DFT results

Cr2 Se4 Ti1 in C2/m, monoclinic
functional: PBEsol
density of states N(E) averaged over approximately E_F ± 0.4 eV: 0.573 states/eV per atom
near-E_F spin polarization: 28.45 %
maximum site-projected spin moment: 2.892 μB

Cd1 Cu1 Ni1 Y1 in R3m, rhombohedral
functional: WC
density of states N(E) averaged over approximately E_F ± 0.4 eV: 0.609 states/eV per atom

Ni2 Sn3 in P-3m1, trigonal
functional: HSE06
density of states N(E) averaged over approximately E_F ± 0.4 eV: 0.411 states/eV per atom

MoWRhCo in Pmmm, 2 + 2 superlattice
functional: r2SCAN
remark: doubtful: differences from other cells or methods may come from unequal k-meshes, smearings or other settings
density of states N(E) averaged over approximately E_F ± 0.4 eV: 0.669 states/eV per atom

Pd1 Pt1 Sb2 Yb2 in Pmn2_1, orthorhombic, 2 + 2 superlattice
functional: HSE06
density of states N(E) averaged over approximately E_F ± 0.4 eV: 1.138 states/eV per atom

Co4 Sn1 U1 in F-43m, cubic
functional: HSE06
density of states N(E) averaged over approximately E_F ± 0.4 eV: 0.513 states/eV per atom

Bi1 Ru2 Sb1 in P2_1/c, monoclinic, 2 + 2 superlattice
functional: PBEsol
density of states N(E) averaged over approximately E_F ± 0.4 eV: 0.843 states/eV per atom

Au1 Ga2 Pd1 Zr2 in P-6m2, hexagonal, 1 + 1 superlattice
functional: LDA
density of states N(E) averaged over approximately E_F ± 0.4 eV: 0.593 states/eV per atom

Cr1 Hf1 N2 in I4_1/amd, tetragonal
functional: LDA
density of states N(E) averaged over approximately E_F ± 0.4 eV: 0.375 states/eV per atom
near-E_F spin polarization: 1.08 %
maximum site-projected spin moment: 2.120 μB
MAE (positive for easy axis): -0.022 meV per atom
magnetocrystalline anisotropy energy density (positive for an easy axis): -0.356 MJ/m³
μ_orb of the most magnetic element: -0.015 μB

In1 Sn1 in P4/nmm, tetragonal, 4 + 4 superlattice
functional: HSE12s
density of states N(E) averaged over approximately E_F ± 0.4 eV: 0.460 states/eV per atom

Au2 Ni1 Zn1 in P4/mmm, tetragonal
functional: r2SCAN
density of states N(E) averaged over approximately E_F ± 0.4 eV: 0.375 states/eV per atom

In2 S1 Se1 in P4/nmm, tetragonal, 2 + 2 superlattice
functional: r2SCAN
density of states N(E) averaged over approximately E_F ± 0.4 eV: 0.419 states/eV per atom

Al1 Fe2 Hf1 in Fm-3m, cubic
functional: PBEsol
density of states N(E) averaged over approximately E_F ± 0.4 eV: 1.027 states/eV per atom
near-E_F spin polarization: -46.31 %
maximum site-projected spin moment: 0.492 μB

Cr6CuPt in Pm-3, 1 + 1 superlattice
functional: optB86b-vdW
density of states N(E) averaged over approximately E_F ± 0.4 eV: 1.232 states/eV per atom

Cu1 Hg2 La1 in Cmcm, orthorhombic
functional: r2SCAN
density of states N(E) averaged over approximately E_F ± 0.4 eV: 0.624 states/eV per atom

Mo6MgCd in Pm-3, 1 + 1 superlattice
functional: PBEsol
remark: doubtful: the average over energy may be far from the value at the Fermi level itself, and can even change the other way
density of states N(E) averaged over approximately E_F ± 0.4 eV: 0.622 states/eV per atom

Fe2 Ge3 Mn4 Pb3 in Pmma, orthorhombic, 2 + 2 superlattice
functional: HSE06
density of states N(E) averaged over approximately E_F ± 0.4 eV: 0.347 states/eV per atom
near-E_F spin polarization: 1.16 %
maximum site-projected spin moment: 3.754 μB

Hf1 O1 Ti1 in P2/c, monoclinic, 2 + 2 superlattice
functional: PBEsol
density of states N(E) averaged over approximately E_F ± 0.4 eV: 0.369 states/eV per atom

Mo6 Nb1 Ta1 in P4/mmm, tetragonal, 1 + 1 superlattice
functional: LDA
density of states N(E) averaged over approximately E_F ± 0.4 eV: 0.530 states/eV per atom

Nb2 Ni1 Ru1 in Pmma, orthorhombic, 4 + 4 superlattice
functional: PBEsol
density of states N(E) averaged over approximately E_F ± 0.4 eV: 1.008 states/eV per atom

Co2 Cu3 Pd3 in Pmmn, orthorhombic, 2 + 2 superlattice
functional: r2SCAN
remark: doubtful
density of states N(E) averaged over approximately E_F ± 0.4 eV: 0.586 states/eV per atom

Ge3 Pd4 Sr2 Zn1 in P-4m2, tetragonal
functional: HSE06
density of states N(E) averaged over approximately E_F ± 0.4 eV: 0.419 states/eV per atom

As1 Bi1 Ge2 P2 Sn2 Zn2 in P1, triclinic, 2 + 2 superlattice
functional: r2SCAN
density of states N(E) averaged over approximately E_F ± 0.4 eV: 0.114 states/eV per atom

Au1 Ba4 Cu1 Pt2 in R3m, rhombohedral, 2 + 2 superlattice
functional: rVV10
density of states N(E) averaged over approximately E_F ± 0.4 eV: 0.732 states/eV per atom

Ge1 Ir2 Sn1 in Pbcm, orthorhombic, 2 + 2 superlattice
functional: SOGGA
density of states N(E) averaged over approximately E_F ± 0.4 eV: 0.370 states/eV per atom

Hf3Zr3Ru4Ir2 in Pmma, 2 + 2 superlattice
functional: HSE06
density of states N(E) averaged over approximately E_F ± 0.4 eV: 0.266 states/eV per atom

Fe1 Mn1 Si1 V1 in F-43m, cubic, 1 + 1 superlattice
functional: LDA
remark: not the ground state
density of states N(E) averaged over approximately E_F ± 0.4 eV: 1.021 states/eV per atom
near-E_F spin polarization: 3.06 %
maximum site-projected spin moment: 1.810 μB

Bi2 Co1 La1 in P4/nmm, tetragonal
functional: EV93
density of states N(E) averaged over approximately E_F ± 0.4 eV: 0.637 states/eV per atom
near-E_F spin polarization: -13.17 %
maximum site-projected spin moment: 1.110 μB

Ni2 Se6 Te1 in P-31m, trigonal
functional: PBEsol
density of states N(E) averaged over approximately E_F ± 0.4 eV: 0.550 states/eV per atom

YSn in Cmcm
functional: rMS-RPBEl
density of states N(E) averaged over approximately E_F ± 0.4 eV: 0.537 states/eV per atom

Cr1 Ir1 Ni1 in P2_1/m, monoclinic
functional: LDA
density of states N(E) averaged over approximately E_F ± 0.4 eV: 0.884 states/eV per atom

Ba1 Cu3 Si1 in P4/nmm, tetragonal
functional: r2SCAN+SOC
density of states N(E) averaged over approximately E_F ± 0.4 eV: 0.469 states/eV per atom